Crystal  Symmetry  System  Theory  Remark  Formation enthalpy [eV]
Mg2Cd3Se2Te3  Cm  neutral Mg vacancy (next to 3 Se and 1 Te), 30-atom cell, from the pure elements  PBEsol  -  4.08
Fe3Pt4PdNi4  Pm  neutral Pd-on-Fe antisite (next to 6 Ni, 2 Pd and 4 Pt), 24-atom cell, from the pure elements  WC  doubtful: it includes the strain energy of another functional's geometry  0.38
TiPdTe4  P-3m1  neutral Ti-on-Pd antisite, 24-atom cell, from the pure elements  HSE06  doubtful: it includes the strain energy of another functional's geometry  -0.84
TiTa2Nb5  I4/mmm  neutral Nb-on-Ti antisite, 32-atom cell, from the pure elements  r2SCAN+rVV10+SOC  doubtful: it includes the strain energy of another functional's geometry  -0.23
TaRuCoGa  F-43m  neutral vacancy on the Ru sublattice (V_Ru), 32-atom cell, from the pure elements  MACE-MPA-0 (machine-learned potential)  -  1.31
MgZr2Ti  P4/mmm  neutral Zr-on-Ti antisite (Zr_Ti), 36-atom cell, from the pure elements  PBEsol  -  0.17
ZrFe5Ga7  Cm  neutral vacancy on the Fe sublattice (V_Fe) (next to 3 Fe and 7 Ga), 26-atom cell, from the pure elements  HSE06  doubtful: it includes the strain energy of another functional's geometry  1.07
LaNbO4  P2/c  neutral La vacancy, 24-atom cell, from the pure elements  PBEsol  -  14.17